DFT results

According to HSE06, rhombohedral Tl₃Np₃GeS₈ (No. 166) has a theoretical band gap Eg of 1.03 eV.
At the r2SCAN+rVV10 level, monoclinic C₇H₆N₄NiS₂ (No. 14) shows a theoretical band gap Eg of 1.98 eV.
At the HSE06 level, trigonal RbCaMn₂Cl₈ (No. 147) shows a theoretical band gap Eg of 0.00 eV.
At the r2SCAN+U level, rhombohedral Mn₃Sn₂V(PO₄)₆ (No. 146) shows a theoretical band gap Eg of 1.02 eV.